First-principles data

crystal  case  theory  remark  minimum log10 ratio of the uptake rate on Cu(111) to that on AlN at 150 °C  minimum log10 ratio of the uptake rate on Cu(111) to that on AlN at 250 °C  minimum log10 ratio of the uptake rate on Cu(111) to that on AlN at 350 °C  upper limit of the log10 uptake-rate ratio Cu(111)/AlN at 150 °C  upper limit of the log10 uptake-rate ratio Cu(111)/AlN at 250 °C  upper limit of the log10 uptake-rate ratio Cu(111)/AlN at 350 °C
bare Cu(111) surface against an AlN(0001) surface with mixed NH2/NH3 termination, three NH2 for every NH3 on the top Al atoms  initial uptake of dimethylbis(methylcyclopentadienyl)hafnium with no inhibitor, precursor at 10 Pa  transition-state theory on r2SCAN+rVV10 (no better than guessing on published processes)  this method missed its lab check on sticking probabilities; first steps on ideal surfaces, not a film's selectivity; the limits are for a further step that takes 1 s or no time; this approach missed its lab check on selectivity; uptake on AlN is rough; uptake on Cu(111) may be too high  18.5  15.3  13.1  28.7  22.2  18.6